Calculated properties

Compound; Space group; Functional; Remark; Result
LaTiSbO6; P312, No. 149; DFT (r2SCAN); with a line 83% as strong at 293 cm⁻¹; strongest infrared line 405 cm⁻¹
xenotime-type scandium orthoarsenate; -; DFT (r2SCAN); -; "strongest infrared line 787 cm⁻¹; strength of the strongest infrared line 1844 km/mol per formula unit; strength per volume of all the infrared lines 72.75 km/mol per Å³; share of the strongest infrared line in the strength of all 37 %; highest vibration at Γ, without the longitudinal shift 912 cm⁻¹"
Ca3Ga2Si3O12; Ia-3d; r2SCAN+rVV10; -; "strongest infrared line 836 cm⁻¹; strength of the strongest infrared line 4314 km/mol per formula unit; strength per volume of all the infrared lines 67.98 km/mol per Å³; share of the strongest infrared line in the strength of all 30 %; highest vibration at Γ, without the longitudinal shift 1003 cm⁻¹"
petedunnite (CaZnSi2O6); C2/c, No. 15; DFT (r2SCAN); with a line 85% as strong at 950 cm⁻¹; strongest infrared line 864 cm⁻¹
CaNb2O4; Pbcm; DFT (r2SCAN); with a line 84% as strong at 446 cm⁻¹; strongest infrared line 636 cm⁻¹